Computed values

WSTe (space group F4̄3m) by r2SCAN => lowest optical-branch frequency at the BZ center (negative for an imaginary mode) -68.76 cm-1
NbW₂S₄ (space group C2/m) by PBEsol => lowest optical-branch frequency at the BZ center (negative for an imaginary mode) 134.2 cm-1
Cd₂Al₂Se₅ (space group P3̄m1), in the unit cell of Mg₂Al₂Se₅ by HSE06+D3 => lowest optical-branch frequency at the BZ center (negative for an imaginary mode) 36.26 cm-1
ordered Mg₀.₅Zn₀.₂₅Cd₀.₂₅Se (space group Cm), +1% (010) biaxial strain by r2SCAN => lowest optical-branch frequency at the BZ center (negative for an imaginary mode) 45.84 cm-1, average electronic part of the relative permittivity 5.209, zero-frequency electronic refractive index (directional average) 2.282
Sc₆WO₁₂ (space group R3̄) by MACE-MPA-0 (machine-learned potential) => lowest optical-branch frequency at the BZ center (negative for an imaginary mode) 146.2 cm-1
Cs₂TlCl₃ (space group Immm) by HSE06 => lowest optical-branch frequency at the BZ center (negative for an imaginary mode) -47.33 cm-1
Sn₃As₄ (space group P4̄3m) by r2SCAN => lowest optical-branch frequency at the BZ center (negative for an imaginary mode) 61.03 cm-1, direction-averaged lattice contribution to the thermal conductivity at 300 K 9.905 W/mK, average lattice thermal conductivity of the isotopically pure crystal at 300 K 10.42 W/mK
LaYSiSe (space group R3m) by PET-MAD-S 1.6 (machine-learned potential) => lowest optical-branch frequency at the BZ center (negative for an imaginary mode) 95.64 cm-1
CoNiAg (space group I4mm) by PBEsol => lowest optical-branch frequency at the BZ center (negative for an imaginary mode) 122.4 cm-1
YbPdAu₄ (space group F4̄3m) by r2SCAN => lowest optical-branch frequency at the BZ center (negative for an imaginary mode) 29.00 cm-1
BaSrHf₃O₈ (space group Cm) by r2SCAN => lowest optical-branch frequency at the BZ center (negative for an imaginary mode) 85.11 cm-1
Ta₂WCu (space group Fm3̄m) by vdW-DF-cx => lowest optical-branch frequency at the BZ center (negative for an imaginary mode) 136.2 cm-1